ZrO₂:(Y,Cl) in the polar Pca2₁ phase, 3.12% cation-site Y and 1.56% anion-site Cl, stress-free, one quasi-random Zr31YO63Cl cell, uniform polarization reversal with the polar and spacer layers swapping roles
functional: LDA
remark: not checked against measurements
energy of the polarization-reversed state with respect to the starting state, for a fixed dopant arrangement: 29.5 meV per formula unit
c-axis spontaneous polarization, half the polarization change on switching: 52.5 μC/cm2

β-Ga₂O₃ in C2/m, No. 12, complex of a Ca-on-Ga substitution and a H interstitial, charge +1, spin 1/2, on the Ga site with 6 O at a mean 2.00 Å, about C1 symmetry, nucleus: Ca with 6 O at 2.14 to 2.31 Å, part of the defect, 2.31 Å from the atom with the most spin
functional: HSE06
remark: the isotropic part lacks core polarization
isotropic ⁴³Ca hyperfine coupling a: 2.20 MHz
anisotropic ⁴³Ca hyperfine constant b (A∥ = a + 2b): -0.50 MHz

amorphous HfO2 with 6.7 OH per nm², Ti atom (bonded to 4 I, and to 2 O of the surface) of intact adsorbed TiI4, coverage 0.84 per nm²
functional: HSE06 ΔSCF on r2SCAN+rVV10 geometries
remark: not checked against measurements; one small patch, and a learned potential made the glass; less sure, as electrons probably drifted into a level that the hole pulls down; less sure for a transition metal in a compound
core-level Ti 2p3/2 binding-energy shift (relative to Ti bonded to 4 I in gaseous titanium tetraiodide): -1.18 eV

amorphous Al₂O₃ with an unpassivated surface, ligand transfer O* + NbCl5 → O-NbCl4* + Cl*, which hands Cl to a top Al atom (originally bonded to 3 O), 1.11 nm² cell
functional: RPBE//r2SCAN+rVV10
remark: not checked against measurements; one patch of a glass that a learned potential made
reaction energy from the separated reactants to the product: -0.75 eV

reaction Al(CH3)2(Cp)* → Al(CH3)2* + (Cp)* on Al-terminated NiAl(100)
functional: harmonic transition-state theory on rev-vdW-DF2
remark: this method missed its lab check on barriers; an adsorbate's ring lies on the surface, and has nearly left its metal; no saddle was found on the path
log10 of the forward rate constant in s⁻¹ at 200 °C: 12.4
log10 of the forward rate constant in s⁻¹ at 300 °C: 12.9
log10 of the forward rate constant in s⁻¹ at 400 °C: 13.1

Cr adatom on a freestanding InSe monolayer
functional: HSE06
remark: the defect holds the carrier little better than the perfect sheet does; such values missed their lab check
ε(+1/+2) − E_v: -0.33 eV
E_c − ε(+1/+2): 2.60 eV
(+2/+1) charge transition level relative to the vacuum level: -6.76 eV

(101)-oriented alpha-cristobalite SiO₂ with a silanol number of 4.9 OH/nm2 (all single silanols), reaction O-SiMe(NMe2)2* + H2O → O-SiMe(NMe2)(OH)* + HNMe2 (co-reactant's ligand exchange; following O-H* + SiMe(NMe2)3 → O-SiMe(NMe2)2* + HNMe2; the grafted Si is bonded to one O of the surface), 1.63 nm² cell
functional: HSE06-D3(BJ)//r2SCAN+rVV10 with a ωB97M-V cluster correction
remark: not checked against measurements; includes a rearrangement after desorption; the by-product is still bonded
desorption energy of the gas-phase product: -0.36 eV

zircon-type HfSiO₄, complex of a N-on-O substitution and a N-on-O substitution, charge -1, spin 1/2, about C1 symmetry, nucleus: N with 1 Si at 1.70 Å and 2 Hf at 2.14 to 2.24 Å, part of the defect and with the most spin
functional: r2SCAN on HSE06 geometries
remark: this charge is never the stable one; in a test radical the isotropic part was over 25% off the all-electron value
¹⁴N isotropic hyperfine coupling constant: 42.6 MHz
¹⁴N anisotropic hyperfine constant b (A∥ = a + 2b): 33.6 MHz